DFT results

SrCaSb2O2Se3 in Cm | DFT (PBEsol) | formation energy -1.5 eV per atom